{"compound": "perovskite KZnF3", "space_group": "Pm-3m", "system": "-1.5% biaxial strain in the (001) plane", "method": "DFT-PBEsol", "E_strain [meV per atom]": 3.513, "mean biaxial stress (tension positive) [GPa]": -2.456}
{"compound": "ordered Si0.5Ge0.5Cl2", "space_group": "#31", "method": "HISS", "computed E_gap [eV]": 3.20}
{"compound": "Al6P5As", "space_group": "#25", "method": "DFT-PBEsol", "volume per atom [Å^3/atom]": 20.8}
{"compound": "TaVPt2Al2", "space_group": "#115", "method": "vdW-DF3-opt2", "remark": "without LO-TO splitting", "highest optical phonon frequency at Γ [cm⁻¹]": 335}
{"compound": "δ-AuSn", "system": "-1.2% (0001) biaxial strain", "method": "TASK", "DOS within ~0.2 eV of EF [states/eV per atom]": 0.295, "⟨vF⟩ [10⁵ m/s]": 12.95}
{"compound": "Pb2Fe2OS2F2", "space_group": "#139", "system": "-3% (001) biaxial strain", "method": "DFT-r2SCAN", "volume per atom [Å^3/atom]": 16.0}
{"compound": "RbZnAs", "space_group": "#187", "method": "DFT-r2SCAN", "formation enthalpy [eV/atom]": -0.58}
{"compound": "InAl2GaAsBi3", "space_group": "#6", "system": "at a pressure of 2 GPa", "method": "Hartree-Fock", "volume per atom [Å^3/atom]": 30.5}
{"compound": "SrMgPt2Si2", "space_group": "#164", "method": "DFT-HSE06", "formation enthalpy [eV/atom]": -0.91}
{"compound": "Cd6S5Se", "space_group": "#12", "method": "DFT-r2SCAN", "computed minimum vertical band gap [eV]": 0.511}
{"compound": "Nb2Mo3", "space_group": "R-3m", "method": "PET-OMat-S (machine-learned potential)", "B0 [GPa]": 221}
{"compound": "MgCuO2", "space_group": "#123", "method": "PBEsol+D4", "remark": "without LO-TO splitting", "highest optical phonon frequency at Γ [cm⁻¹]": 718}
{"compound": "Y2HfC3", "space_group": "#139", "method": "revTPSS", "volume per atom [Å^3/atom]": 14.8}
{"compound": "CaYAgIn", "space_group": "#216", "method": "DFT-r2SCAN", "volume per atom [Å^3/atom]": 25.8}
{"compound": "Ca6CuAu2Bi3", "space_group": "#71", "method": "vdW-DF3-opt2", "volume per atom [Å^3/atom]": 26.3}
{"compound": "Ca3AuAl3Si2", "space_group": "P-62m", "method": "DFT-PBEsol", "remark": "doubtful", "DOS within ~0.2 eV of EF [states/eV per atom]": 0.234}